Computed values

Interstitial Co in c-Zr3N4 in I-43d was studied in r2SCAN, where its binding energy of a single interstitial Co atom equals -4.72 eV, its V(host + one Co atom) − V(host) equals 24.6 Å^3 and its change in the cell's net magnetic moment due to a single cobalt interstitial equals 1 Bohr magnetons.